Cm(IO3)3 in P21/c by DFT-r2SCAN => per-atom electron population of the occupied O(2p) states 4.9, occupied O 2p band centre relative to the VBM -2.53 eV
In12ZrLa3 in P4/mmm by DFT-r2SCAN => principal EFG component V_zz at the Zr site -4.75 ×10²¹ V/m², zirconium electric field gradient (EFG) asymmetry parameter 0.00, magnitude of C_Q(Zr) 20.2 MHz, highest nuclear quadrupole resonance frequency of zirconium 6.07 MHz
SnMg2Cs3Cl9 in P-3m1 by r²SCAN+rVV10 => electron band mass 0.47 m0
MgPbCa2Br8 in P2/m by r²SCAN+rVV10 => volume 31.4 Å³/atom
W7V5 in C2/m by DFT-r2SCAN => volume 14.8 Å³/atom
1T-ZrS2 in P-3m1 by r²SCAN+rVV10 => principal EFG component V_zz at the Zr site -0.56 ×10²¹ V/m², zirconium electric field gradient (EFG) asymmetry parameter 0.00, magnitude of C_Q(Zr) 2.38 MHz, highest nuclear quadrupole resonance frequency of zirconium 0.715 MHz, principal EFG component V_zz at the S site -0.089 ×10²¹ V/m², sulfur electric field gradient (EFG) asymmetry parameter 0.00
Ni5SiS2 in I4/mmm by r²SCAN+rVV10 => compression modulus 69 GPa
LaZnAsSe in R-3m by r²SCAN+rVV10 => formation enthalpy -1.27 eV atom⁻¹
MgInSn2 in P4/mmm by DFT-r2SCAN => bare intraband plasma frequency ħω_p 8.58 eV, smallest principal Drude plasma energy ħω_p 7.58 eV, lowest-energy plasmon 12.45 eV, plasmonic quality factor −ε_1/ε_2 at 633 nm 1.2, solar absorptivity of the opaque material 16 %, visible transmittance T_vis at a film thickness of 10 nm 12 %
Co2NiBaCl8 in P-3 by r²SCAN+U => saturation magnetisation μ_0M_s 0.16 T
ZnCo8Hf3 in R3m by DFT-r2SCAN => mean net atomic charge of Hf from Bader analysis 1.49 e, mean net atomic charge of Co from Bader analysis -0.56 e, mean net atomic charge of Zn from Bader analysis 0.03 e
SnFeNa2F6 in P1 by r²SCAN+U => E_above_hull 86 meV per atom, volumetric mass density 3.96 g/cm^3, formation energy E_f calculated with spin–orbit coupling (SOC) -2.610 eV atom⁻¹
C14H13CuN3OS in P-1 by r²SCAN+rVV10 => total magnetic moment per atom 0.03 Bohr magnetons per atom
Mn2WHf in Fm-3m by DFT-r2SCAN => CIELAB lightness L* 83, a* value -2, CIELAB b* 0.00, CIELAB chroma 2
NpInNa2Se4 in P2/m by r²SCAN+rVV10 => mean net atomic charge of Na from Bader analysis 0.85 e, mean net atomic charge of In from Bader analysis 1.23 e, mean net atomic charge of Np from Bader analysis 1.80 e, mean net atomic charge of Se from Bader analysis -1.18 e
Au2ZnF12 in C2/c by DFT-r2SCAN => effective mass of holes at 9° to the bc-plane normal 5.3 m0, effective mass of holes at 9° to the c-axis 10 m0, hole mass along the b-axis 26 m0